Calculated properties

Within DFT-r2SCAN, FeCo3PtNi3 in Pmm2 (remark: doubtful: it includes the strain energy of another functional's geometry) is found to have an E_f of -0.1 eV atom⁻¹.
KAlF4 in P4/mbm was studied in PET-MAD-S 1.6 (machine-learned potential), where its E_f equals -3.7 eV atom⁻¹.